At the vdW-DF-C09 level, Hf₂AgCuK₂S₆ (Amm2, no. 38) (remark: doubtful: it includes the strain energy of another functional's geometry) shows an energy of mixing from KCuHfS3 and KAgHfS3 in the Cmcm structure of 2.193 meV/atom.